Simulation summary

When Sr<sub>2</sub>SiGeO<sub>6</sub> [P2<sub>1</sub>] (constrained to the Ba<sub>2</sub>SiGeO<sub>6</sub> lattice) is calculated with DFT-r2SCAN (remark: without LO-TO splitting), the maximum zone-center phonon frequency (no LO-TO splitting) is 1006 cm⁻¹.
We ran DFT-HSE06 on B2 RuAl [Pm-3m] and found that its density of states within about 0.4 eV of the Fermi energy is 0.599 states/eV per atom.
When LiAg<sub>5</sub> [Pmmm] is calculated with DFT (LDA), the formation energy is -0.09 eV atom⁻¹.
When LaCoAl5 [P4/mmm] is calculated with DFT-PBEsol, the lowest zone-centre optic mode frequency (negative when imaginary) is 141.0 cm⁻¹.
We ran EAM (force field) on WNi [Cmcm] and found that its volume is 14.0 Å^3/atom.
When SrGeNb<sub>2</sub>O<sub>8</sub> [C2/m] (-1% biaxial strain parallel to (001)) is calculated with DFT-HSE06, the cell parameter a is 8.790 Å, the unit cell dimension b is 5.717 Å, the cell parameter along the c axis is 7.204 Å, the density is 4.349 g/cm3, the average nearest-neighbor distance is 1.887 Å and the shortest bond length from Ge to its first coordination sphere is 1.844 Å.
When FeLaSb<sub>2</sub> [P4/nmm] is calculated with DFT-PBEsol (remark: not the ground state; doubtful), the density of states within about 0.2 eV of the Fermi energy is 0.736 states/eV per atom.
We ran DFT (LDA) on SrZn2SnGe [I4mm] and found that its formation energy is -0.34 eV atom⁻¹.